First-principles data

the gas-phase reaction MnCp(CO)2(SMe2) → MnCp(CO)(SMe2) + CO was studied in r2SCAN-D4//PBE0-D3(BJ) (remark: this method missed its lab check), where its bond dissociation enthalpy at 298 K equals 214.4 kJ/mol.